Q: What does r²SCAN give for InAl5PAs5 (Pmm2) (at 8 GPa)?
A: The V/N is 21.3 Å³/atom.

Q: What does GGA-PBEsol give for cubic Ba₃CaAu (No. 221)?
A: The ΔHf is -0.25 eV per atom.

Task: estimate the r²SCAN result for monoclinic ordered GeS₀.₂₅Se₀.₅Te₀.₂₅ (No. 12) (remark: without LO-TO splitting).
Answer: highest phonon wavenumber at q = 0 (without LO–TO splitting) 181 1/cm

Q: What does HISS+SOC give for orthorhombic Nb₃CuAu₂Zn₆ (No. 65) (-3.6% strain along [010], no Poisson relaxation)?
A: The density of states N(E) averaged over approximately EF ± 0.4 eV is 0.296 states/eV per atom and the uniaxial stress (+ tensile, − compressive) is -7.540 GPa.

Q: What does SCAN+rVV10 give for Y3AlC (Pm-3m)?
A: The V/N is 23.1 Å³/atom.

Task: estimate the r2SCAN+D3(BJ) result for triclinic CH₂N₄ (No. 1).
Answer: calculated band gap 5.50 eV

Task: estimate the PET-OMAD-S (machine-learned potential) result for orthorhombic TiNbAl₂ (No. 31).
Answer: V/N 16.1 Å³/atom

Q: What does PET-MAD-S 1.6+D3(BJ) (machine-learned potential) give for Sn3GeSi6 (R3m) (+1.12% shear strain between [0001] and [11-20])?
A: The lowest zone-center optical phonon frequency (negative if imaginary) is 39.80 1/cm.

Q: What does HSE give for hexagonal Pt₃InSb (No. 187)?
A: The ΔHf is -0.42 eV per atom.

Q: What does r²SCAN give for monoclinic PbSn₂Se₃ (No. 12)?
A: The V/N is 27.9 Å³/atom.

Task: estimate the r²SCAN result for trigonal LiInTe₂ (No. 164).
Answer: calculated band gap 0.52 eV
Measurements on LiInTe2 (tetragonal, I-42d) find a band gap of 1.5 eV (direct).

Q: What does rMS-RPBEl give for tetragonal V₂WSi₂ (No. 127)?
A: The V/N is 13.4 Å³/atom.

Q: What does SevenNet-0 (machine-learned potential) give for orthorhombic Sc₃Se₂S (No. 71) (uniaxial strain ε = +1% along [001]) (remark: without LO-TO splitting)?
A: The highest phonon wavenumber at q = 0 (without LO–TO splitting) is 260 1/cm.

Task: estimate the r2SCANh result for orthorhombic Ag₂GeTe₃ (No. 36) (at the lattice parameters of Ag₂SiTe₃).
Answer: calculated min. direct gap 0.793 eV

Task: estimate the rev-vdW-DF2 result for hexagonal ordered Ge₀.₅Si₀.₅C (No. 187).
Answer: V/N 15.1 Å³/atom

Task: estimate the r2SCAN+D3(BJ) result for Rb2NaTiOF5 (I4mm).
Answer: one-third of the trace of the high-frequency dielectric tensor 2.324, orientationally averaged refractive index in the long-wavelength limit 1.525 and optical birefringence (extraordinary minus ordinary) 0.045